{"compound": "chromium vanadium sulfide Cr2VS4", "space_group": "C2/m, no. 12", "system": "600 K", "method": "r2SCAN meta-GGA", "cubic forces at classical thermal displacements percent of harmonic": 23, "four phonon percent of heat carrying phonons scattering": 9, "tunnelling percent of conductivity": 3}
{"compound": "Sr2InRh3O8", "space_group": "R3m", "system": "at 600 K", "method": "r2SCAN meta-GGA", "cubic forces at classical thermal displacements percent of harmonic": 21, "four phonon percent of heat carrying phonons scattering": 8, "tunnelling percent of conductivity": 32}
{"compound": "ZrWO4", "space_group": "I41/amd", "method": "r2SCAN+U", "percent change of axes for 1 percent of volume (a)": 0.33, "percent change of axes for 1 percent of volume (c)": 0.33}
{"compound": "Sr2Ca2BiSbO", "space_group": "I4mm, no. 107", "system": "electrons in the conduction band", "method": "r2SCAN+SOC", "remark": "The undoped crystal's own electrons and holes change the coefficient by 10 μV/K or more up to 10¹⁸ per cm³ at 900 K, and the second set's often at heavier doping and lower temperature too. Those values hang on the gap, and on giving electrons and holes the same relaxation time. r2SCAN usually makes a gap too narrow. HSE06 gives these bands a gap of 0.90 eV", "Seebeck coefficient at 600 K (doping 1e+18 per cm³) [μV/K]": -423, "Seebeck coefficient at 600 K (doping 1e+19 per cm³) [μV/K]": -232, "Seebeck coefficient at 600 K (doping 1e+20 per cm³) [μV/K]": -86}